DFT results

* BaSr2CaSe2S2 (P2/m): SG4 (remark: doubtful: it includes the strain energy of another functional's geometry) energy of mixing ΔE_mix (reference states: BaSr₂CaSe₄ and BaSr₂CaS₄, both in space group P2/m) 23.43 meV atom⁻¹
* BaCaSSe₃Sr₂ (Pm, no. 6): DFT-LDA (remark: doubtful: it includes the strain energy of another functional's geometry) energy of mixing ΔE_mix (reference states: BaSr₂CaSe₄ and BaSr₂CaS₄, both in space group P2/m) 10.93 meV atom⁻¹